## the gas-phase dissociation LaCp2(SH)⁻ → LaCp(SH) + Cp⁻
ωB97M-V//ωB97X-D3(BJ) results
remark: not checked against measurements
dissociation energy at 0 K: 3.29 eV

## gas-phase dissociation TaCl2(OH)⁻ (rearranged) → TaCl2⁻ + OH
ωB97M-V//ωB97X-D3(BJ) results
remark: not checked against measurements; a ground state's spin is unsure
dissociation energy at 0 K: 4.74 eV

## gas-phase dissociation Fe(OAc)3⁻ → Fe(OAc)2⁻ (rearranged) + OAc
ωB97M-V//ωB97X-D3(BJ) results
remark: not checked against measurements
dissociation energy at 0 K: 4.57 eV

## gas-phase dissociation Cr(CO)5(SMe2)⁺ → Cr(CO)5⁺ + Me2S
ωB97M-V//ωB97X-D3(BJ) results
remark: not checked against measurements; far from the other functionals; the double hybrid and the other functionals disagree; a ground state's spin is unsure
dissociation energy at 0 K: 1.91 eV

## the gas-phase dissociation CrCp(CO)2(NO)⁺ → Cr(CO)2(NO)⁺ + Cp
ωB97M-V//ωB97X-D3(BJ) results
remark: not checked against measurements; far from the other functionals; the double hybrid and the other functionals disagree; spin-contaminated; a ground state's spin is unsure
dissociation energy at 0 K: 3.85 eV

## gas-phase dissociation SeCl(OtBu)⁻ → Se(OtBu) + Cl⁻
ωB97M-V//ωB97X-D3(BJ) results
remark: not checked against measurements
dissociation energy at 0 K: 0.71 eV

## elimination of a neutral F atom from gaseous TiF4(CO)⁻ (a loosely bound anionic complex) to form TiF3(CO)⁻
ωB97M-V//ωB97X-D3(BJ) results
remark: not checked against measurements
dissociation energy at 0 K: 5.37 eV

## gas-phase dissociation CoCp(CO)(CNMe)⁺ → CoCp(CO) + CNMe⁺, CNMe: methyl isocyanide
ωB97M-V//ωB97X-D3(BJ) results
remark: not checked against measurements; the double hybrid and the other functionals disagree
dissociation energy at 0 K: 6.68 eV

## the gas-phase dissociation TaF4(SMe)⁺ → TaF4 + SMe⁺ (rearranged)
ωB97M-V//ωB97X-D3(BJ) results
remark: not checked against measurements
dissociation energy at 0 K: 1.79 eV

## gas-phase dissociation Zr(OMe)4(NHMe2)⁺ (in loosely held pieces) → Zr(OMe)4⁺ + HNMe2
ωB97M-V//ωB97X-D3(BJ) results
remark: not checked against measurements; DFT may falsely share the charge between the ion's pieces
dissociation energy at 0 K: 1.94 eV

## gas-phase dissociation SnMe2(NMe2)⁺ → SnMe2 + NMe2⁺ (rearranged)
ωB97M-V//ωB97X-D3(BJ) results
remark: not checked against measurements
dissociation energy at 0 K: 1.28 eV

## gas-phase dissociation Ti(NHMe)(NMe2)3⁻ → Ti(NHMe)(NMe2)2⁻ + NMe2
ωB97M-V//ωB97X-D3(BJ) results
remark: not checked against measurements; a ground state's spin is unsure
dissociation energy at 0 K: 3.74 eV

## the gas-phase dissociation SbCl2(OSiMe3)⁺ → SbCl2⁺ + OSiMe3
ωB97M-V//ωB97X-D3(BJ) results
remark: not checked against measurements
dissociation energy at 0 K: 2.97 eV

## gas-phase dissociation BMe2(hfac)⁻ → BMe(hfac) + CH3⁻, hfac: hexafluoroacetylacetonato
ωB97M-V//ωB97X-D3(BJ) results
remark: not checked against measurements
dissociation energy at 0 K: 3.90 eV

## gas-phase dissociation WCl5(thf)⁻ → WCl4(thf)⁻ + Cl, thf: tetrahydrofuran
ωB97M-V//ωB97X-D3(BJ) results
remark: not checked against measurements; far from the other functionals
dissociation energy at 0 K: 3.93 eV

## gas-phase dissociation AsCl2(OiPr)⁻ → AsCl(OiPr)⁻ + Cl
ωB97M-V//ωB97X-D3(BJ) results
remark: not checked against measurements
dissociation energy at 0 K: 3.39 eV

## gas-phase dissociation WCl4(OiPr)2⁺ → WCl3(OiPr)2 + Cl⁺
ωB97M-V//ωB97X-D3(BJ) results
remark: not checked against measurements; the ion is at best metastable
dissociation energy at 0 K: 6.18 eV

## gas-phase dissociation MgCp(vinyl)⁺ → MgCp + C2H3⁺
ωB97M-V//ωB97X-D3(BJ) results
remark: not checked against measurements
dissociation energy at 0 K: 3.43 eV

## gas-phase dissociation WOCl4(py)⁻ → WOCl4⁻ + pyridine, py: pyridine
ωB97M-V//ωB97X-D3(BJ) results
remark: not checked against measurements; far from the other functionals
dissociation energy at 0 K: 0.62 eV

## the gas-phase dissociation Zr(NMe2)⁺ (rearranged) → Zr + NMe2⁺ (rearranged)
ωB97M-V//ωB97X-D3(BJ) results
remark: not checked against measurements; an atom's spin-orbit lowering may be too small
dissociation energy at 0 K: 3.44 eV

## gas-phase dissociation Cu(nacnac)(C2H4)⁺ → Cu(C2H4)⁺ + nacnac, nacnac: N,N'-dimethyl-2,4-pentanediiminato
ωB97M-V//ωB97X-D3(BJ) results
remark: not checked against measurements
dissociation energy at 0 K: 3.95 eV

## gas-phase dissociation YPhCl2⁺ (rearranged) → YPhCl⁺ + Cl
ωB97M-V//ωB97X-D3(BJ) results
remark: not checked against measurements
dissociation energy at 0 K: 3.41 eV

## gas-phase elimination of the NiPr2⁻ anion from MgH(NiPr2)⁻ to leave MgH
ωB97M-V//ωB97X-D3(BJ) results
remark: not checked against measurements; the ion is at best metastable
dissociation energy at 0 K: 2.32 eV

## gas-phase dissociation CuF(hfac)⁻ → CuF⁻ + hfac, hfac: hexafluoroacetylacetonato
ωB97M-V//ωB97X-D3(BJ) results
remark: not checked against measurements
dissociation energy at 0 K: 5.11 eV